## SrF$_{2}$(111) facet, reaction Sr(CF3COO)* + F* → Sr vacancy + SrF(CF3COO)(g) at a top Sr atom (originally bonded to 7 F), 1.29 nm^2 surface supercell
HSE06-D3(BJ)//r²SCAN+rVV10 results
remark: not checked against measurements
desorption energy of the etch product: 6.24 eV

## amorphous In-Zn oxide (In:Zn = 1:2), Zn atom (neighbours O at 1.92, 1.95 and 1.99 Å; H at 1.63 Å; nearest metal Zn at 2.80 Å; 1.63 Å from the defect) at an O vacancy holding one H (charge -1; as H on metal; the missing O was bonded to 4 Zn; nearest metals Zn at 1.8 Å, Zn at 1.8 Å, Zn at 2.0 Å, Zn at 2.1 Å and Zn at 2.9 Å)
r2SCAN meta-GGA results
remark: such values missed their lab check; a learned potential made the glass; it may ionize in a larger cell; metals trap two of the electrons, and in HSE06 such forms are almost never as stable as charge +1; the sign means little, as η is near 1
quadrupole coupling C_Q of ⁶⁷Zn: -10.6 MHz
field-gradient asymmetry η: 0.89

## AlN in the flat-layer P6_3/mmc-type hexagonal structure (planarity imposed), with Ca on 16.7% and Zr on 16.7% of cation sites, on a wurtzite-phase (0001) template at -2% epitaxial strain, single quasirandom Al$_{32}$Ca$_{8}$Zr$_{8}$N$_{48}$ supercell
r²SCAN+rVV10 results
effective coordination number of Al: 3.4
mean bond length of Al: 1.824 Å
effective coordination number of Ca: 4.2
mean bond length of Ca: 2.207 Å
effective coordination number of Zr: 4.0
mean bond length of Zr: 2.045 Å

## protolysis MoO$_{2}$I$_{2}$ + (CH$_{3}$)$_{3}$CNH$_{2}$ → MoO$_{2}$((CH$_{3}$)$_{3}$CNH)I + HI (gas phase)
transition-state theory with Eckart tunneling on PBE0-D3(BJ)//ωB97X-D3(BJ) results
remark: the same calculation in ωB97M-V missed its lab check on rates
log10 of the rate constant in cm³ molecule⁻¹ s⁻¹ (100 °C, high-pressure limit): -18.9
log10 of the rate constant in cm³ molecule⁻¹ s⁻¹ (200 °C, high-pressure limit): -18.2
log10 of the rate constant in cm³ molecule⁻¹ s⁻¹ (300 °C, high-pressure limit): -17.7
log10 of the rate constant in cm³ molecule⁻¹ s⁻¹ (400 °C, high-pressure limit): -17.4

## an extra Ir atom in amorphous ZrO2, Fermi level at mid-gap
r2SCAN meta-GGA results
remark: not checked against measurements; a learned potential made the glass
most stable charge state: 1 e

## bare rutile GeO2(110), ordered monolayer of the thiol C4H10S (R-SH → RS* + H*, R = butyl, H* on a surface anion), 3.74 molecules per nm², 2 per cell
rev-vdW-DF2 results
remark: this kind of calculation missed its lab check; sensitive to the slab's thickness; such changes were mostly too negative
change in work function on coating (the step in the vacuum level, with no band bending): -1.89 eV

## 4H-SiC (P63mc), Ga on Si's site next to O on C's site, 4H polytype, charge 0, spin 1/2, on the hexagonal site of Si and the quasi-cubic site of C, about C1 symmetry, nucleus: C with 4 Si at 1.88 to 1.89 Å, 4.58 Å from the atom with the most spin
DD-PBE0 on HSE06 geometries results
isotropic ¹³C hyperfine coupling a: 30.1 MHz
axial ¹³C hyperfine coupling b (A∥ = a + 2b): 1.25 MHz
net spin on the atom (in its Voronoi cell): 0.017 electrons

## Ba-Mo co-doped m-ZrO$_{2}$ (P21/c), 3.12 cat% Ba and 3.12 cat% Mo, fully relaxed Zr$_{30}$BaMoO$_{64}$ supercell, one special quasi-random structure
DFT (PBEsol) results
remark: not checked against measurements
shortest edge of the pseudocubic cell: 5.145 Å
middle edge of the pseudocubic cell: 5.234 Å
longest edge of the pseudocubic cell: 5.283 Å

## non-crystalline Ga-Zn oxide of metal composition Ga:Zn = 5:1, O atom (bonded to 3 Ga; 3.18 Å from the defect) at an O vacancy (charge +2; the missing O was bonded to 3 Ga; nearest metals Ga at 1.8 Å, Ga at 2.4 Å, Ga at 2.6 Å, Ga at 2.9 Å and Ga at 3.3 Å)
LAK on r²SCAN geometries results
remark: such values missed their lab check; a learned potential made the glass; includes a lasting rearrangement of the glass
quadrupole coupling C_Q of ¹⁷O: 5.42 MHz

## NiSi(010) surface step CH$_{3}$CH$_{2}$CH$_{2}$C(ad) → CH$_{3}$CH$_{2}$CHC(ad) + H(ad) (Ni/Si-terminated, cell edges b < a < c)
RPBE//rev-vdW-DF2 results
remark: not checked against measurements
reaction energy (each species adsorbed separately): -0.06 eV

## bilayer of GaSe-type In2SSe (S-In-In-Se from the bottom) midway between AbbA BaaB and AbbA CbbC stacking, stacking listed bottom to top, anions in uppercase
r²SCAN+rVV10 results
remark: not checked against measurements
energy relative to AbbA BaaB stacking: 19.34 meV per unit cell
interlayer spacing between the facing atomic planes: 3.210 Å
electrostatic potential step (vacuum above minus below): 328.9 mV

## the reaction chd* → cyclo[CH2CHCHCHCHCH]* + H* on Ir(111) precovered with 1.9 (MeCp) per nm², 1.61 nm² cell, chd: 1,3-cyclohexadiene
optB88-vdW//rev-vdW-DF2 results
remark: the same calculation in rev-vdW-DF2 missed its lab check on clean surfaces' barriers
activation barrier from the adsorbed reactant: 0.75 eV

## alpha-GaN, vacant N site neighboring a Mn dopant on a Ga site (VN–MnGa), most stable configuration of each charge state
r2SCAN meta-GGA results
remark: not checked against measurements
relaxation volume (charge 0): -1.3 Å³
slope of the formation energy with tensile biaxial strain in the (001) plane (charge 0): 33 meV/%
slope of the formation energy with tensile strain under uniaxial stress along [100] (charge 0): 11 meV/%

## Al2 Cu1 (#140), K dopant on a Cu site (KCu), rich limits from the elemental reference phases or the onset of spontaneous vacancy formation, neglecting secondary compound phases
PBEsol on r²SCAN geometries results
remark: not checked against measurements
solution energy (Cu-rich, K from bulk K): 5.37 eV
solution energy (Al-rich, K from bulk K): 4.84 eV

## amorphous In-Ga-Zn oxide (In:Ga:Zn = 1:4:1), Ga atom (bonded to 4 O; 3.94 Å from the defect) at an O vacancy (charge 0; the missing O was bonded to 1 Ga and 2 Zn; nearest metals Zn at 1.5 Å, Ga at 1.7 Å, Zn at 1.9 Å, Ga at 3.2 Å and In at 3.6 Å)
r2SCAN meta-GGA results
remark: such values missed their lab check; a learned potential made the glass; includes a lasting rearrangement of the glass
quadrupole coupling C_Q of ⁷¹Ga: 17.5 MHz
field-gradient asymmetry η: 0.16

## non-crystalline Ga-Zn oxide of metal composition Ga:Zn = 1:2, Ga atom (bonded to 4 O; 3.52 Å from the defect) at an O vacancy with one H 4.0 Å away (charge -1; as H on metal; the missing O was bonded to 1 Ga and 2 Zn; the metals nearest to the vacant site are Zn at 1.4 Å, Zn at 1.7 Å, Ga at 2.1 Å, Ga at 3.1 Å and Zn at 3.2 Å)
LAK on r²SCAN geometries results
remark: such values missed their lab check; a learned potential made the glass; metals trap two of the electrons, and in HSE06 such forms are almost never as stable as charge +1
quadrupole coupling C_Q of ⁷¹Ga: 14.6 MHz

## polar o-phase (Pca21) Hf$_{0.5}$Zr$_{0.5}$O$_{2}$ (111) layer between two grounded Pt (111) contacts, 6 cation planes thick, ordered alloy, fcc Pt strained to fit the film, abrupt single-domain model, polarization counted from cubic fluorite, with 1/2 O added for each outermost cation at its top interface, polarized toward the top interface
r²SCAN+rVV10 results
remark: not checked against measurements; an electrode reconstructed; the film became distorted at an interface; an electrode reconstructed in the reference capacitor; includes any change in the interface's reconstruction
energy change from the stoichiometric interface (relative to O2 at 0 K, uncorrected): -1.72 eV per O added

## anatase TiO$_{2}$ (101) (bulk I41/amd, free-standing slab, 6 cation layers), 2×1 lateral cell (39 Å²), no adsorbates, 1 substitutional Zr at Ti sites, dopants in cation layer 1 from the surface
r²SCAN+rVV10 results
remark: not checked against measurements
mean change on doping in the bond vectors of cation layer 1 (counted from the face near the dopants): 0.11 Å
mean change on doping in the bond vectors of cation layer 2 (counted from the face near the dopants): 0.05 Å
mean change on doping in the bond vectors of cation layer 3 (counted from the face near the dopants): 0.02 Å
mean change on doping in the bond vectors of cation layer 4 (counted from the face near the dopants): 0.01 Å
mean change on doping in the bond vectors of cation layer 5 (counted from the face near the dopants): 0.01 Å
mean change on doping in the bond vectors of cation layer 6 (counted from the face near the dopants): 0.00 Å

## [Zr(C$_{7}$H$_{3}$NO$_{4}$)(OH)$_{2}$(H$_{2}$O)$_{2}$] in water, pentagonal bipyramidal, singlet, ligand bound by 2 carboxyl O and 1 ring N; ligand, in any protonation state: dipicolinate
B3LYP-D4/C-PCM with no outer waters results
highest harmonic wavenumber: 3834 cm-1

## chlorinated rutile TiO2(110), with 2.6 terminal Cl and 2.6 bridging Cl per nm², recoil ejection of O from the surface, 1.15 nm² slab at 0 K, O launched along the outward normal from 1.26 Å below the top atom, 2 bonds to substrate Ti
r2SCAN meta-GGA results
mean length of its O-Ti bonds to the surface (before the kick): 1.81 Å
Bader charge of the kicked O (before the kick): -0.95 e
mean Bader charge of the Ti bonded to it (before the kick): 2.24 e

## O interstitial defect in the vicinity of the monoclinic ZrO$_{2}$(001)/a-SiO$_{2}$ interface, 2.4 Å into the monoclinic ZrO2 from interface 1, bonded to 1 O at charge +2, bonded to 1 Si + 1 Zr at charge -2
r2SCAN meta-GGA results
remark: one site in one model; includes a wider rearrangement of the stack; the defect moves or rebonds away from this site; not converged with the cell's size; its depth differs with its charge; the same calculation in HSE06 missed its lab check
transition level above valence band of monoclinic ZrO2 (+2/0): 1.38 eV

## w-AlN, Y dopant on an Al site neighboring an O dopant on a N site (YAl–ON), charge 0, spin 1/2, about C1 symmetry, nucleus: Al with 4 N at 1.86 to 1.90 Å, 3.09 Å from the atom with the most spin
r²SCAN on HSE06 geometries results
remark: this charge is never the stable one
net spin on the atom (in its Voronoi cell): 0.015 electrons

## the reaction MoO2I2* → MoOI2* + O* on Mo/Si-terminated tetragonal MoSi2(110)
r²SCAN+rVV10//rev-vdW-DF2 results
remark: this method puts whole depositions too far uphill
reaction energy (each species adsorbed separately): -0.51 eV

## As substituting for the Si of a Si dangling bond with three N back-bonds near the interface of Si$_{3}$N$_{4}$ on the polar faces of GaN, interface 2, GaN (000$\bar{1}$) (N face)/amorphous Si$_{3}$N$_{4}$, d = 5.1 Å into the Si$_{3}$N$_{4}$
HSE06 hybrid DFT results
remark: one site in one model
net spin moment (charge state 0): 0.00 μB
length of the As atom's shortest bond, to N (charge state 0): 1.808 Å
intrinsic atomic orbital (IAO) charge of the As atom (charge state 0): 0.99 e

## corundum (Al$_{2}$O$_{3}$), Zr dopant on an Al site neighboring a F dopant on an O site (ZrAl–FO), charge state -1, total spin 1/2, approximate point group C1
HSE06 hybrid DFT results
net spin on all the Al atoms: 0.14 electrons
net spin on all the F atoms: 0.06 electrons
net spin on all the O atoms: 0.20 electrons
net spin on all the Zr atoms: 0.59 electrons

## breakup of free Cr(CO)$_{4}$(OH$_{2}$)⁺ into the H$_{2}$O⁺ fragment ion and its neutral partner Cr(CO)$_{4}$
ωB97M-V//ωB97X-D3(BJ) results
remark: not checked against measurements; far from the other functionals; the double hybrid and the other functionals disagree; a ground state's spin is unsure
dissociation energy at 0 K: 6.97 eV

## m-ZrO$_{2}$, Cr dopant on a Zr site (CrZr), charge -2, spin 2, about C1 symmetry, nucleus: O with 2 Zr at 1.96 to 1.97 Å, 2.66 Å from the atom with the most spin
DD-PBE0 on HSE06 geometries results
isotropic ¹⁷O hyperfine coupling a: -4.56 MHz
axial ¹⁷O hyperfine coupling b (A∥ = a + 2b): -0.89 MHz
quadrupole coupling eQVzz/h of ¹⁷O: 0.98 MHz
net spin on the atom (in its Voronoi cell): 0.023 electrons

## monoclinic HfO$_{2}$(001) hydroxylated to 7.6 bridged OH groups/nm², C atom (in C6H18HfN3; bonded to 3 H and N; one of 6 alike) of the adsorbed product of the step O-H* + Hf(NMe2)4 → O-Hf(NMe2)3* + HNMe2, adsorption density 0.95 nm⁻²
PBEsol ΔSCF on r²SCAN+rVV10 geometries results
remark: not checked against measurements; the product may have lower forms
core-level C 1s binding-energy shift (relative to C bonded to 3 H and N in gaseous Hf(NMe2)4, a mean over 8 such atoms): -0.47 eV

## OH⁻-induced splitting of SiF$_{3}$-OSi(OH)$_{3}$ (SiO$_{2}$ model cluster) at its Si–O bond under aqueous conditions, 1 M etchant, 2 more waters treated explicitly, associative channel
r²SCAN-D4/SMD//B3LYP-D4 results
remark: this method missed its lab check; in ωB97M-V/SMD it lies below a neighboring minimum, so is no barrier from that side
Gibbs energy of the second transition state relative to the separated reactants (Si-O forms, 25 °C): -61.4 kJ/mol

## amorphous In-Zn oxide (In:Zn = 1:5), In atom (bonded to 5 O; 3.19 Å from the defect) at interstitial H (charge +1; as a hydroxyl; nearest metals Zn at 2.4 Å, Zn at 2.6 Å, Zn at 2.6 Å, Zn at 2.8 Å and Zn at 2.9 Å)
LAK on r²SCAN geometries results
remark: such values missed their lab check, which had only other elements; a learned potential made the glass; includes a lasting rearrangement of the glass
quadrupole coupling C_Q of ¹¹⁵In: -163 MHz

## InGaZnO4 (P2/m), Zn on Ga's site next to a vacancy of Ga, with its cations ordered, net spin 1 μB at charge -1 and 0 μB at charge -2
DD-r²SCAN results
remark: one charge is never the lowest (negative U); the spin is unsure; the pair isn't bound at some charges; one vibration describes it poorly; such values missed their lab check
Huang Rhys factor (charge -1, from the geometry of charge -2): 78
effective phonon energy (charge -1, along the -1/-2 configuration coordinate): 19 meV
Huang Rhys factor (charge -2, from the geometry of charge -1): 80
effective phonon energy (charge -2, along the -1/-2 configuration coordinate): 18 meV
emission width at 0 K (hole capture at charge -2): 0.44 eV

## TiC (Fm-3m), F migration by the interstitial mechanism, at rest F takes a site of C and pushes that atom out, under 1 bar each of HF and H2, as if the solution stayed dilute and no compound formed
PBEsol + harmonic transition-state theory on rescaled r²SCAN geometries and vibrations results
remark: not checked against measurements; one saddle of the network is mostly a move of host atoms, with an assumed prefactor; a lower path may have been missed
log10 of the permeability in atoms/(m s) (100 °C): -66.0
log10 of the permeability in atoms/(m s) (400 °C): -28.0
log10 of the permeability in atoms/(m s) (800 °C): -10.4